Calculated properties

monoclinic Rb3GaO3 (space group C2/m)
functional: r2SCAN shifted to the HSE06 gap
zero-frequency electronic refractive index: 1.70
electronic contribution to the dielectric constant: 2.88
n at 589 nm: 1.73
double refraction at long wavelengths: 0.040
589 nm birefringence: 0.044
constringence: 34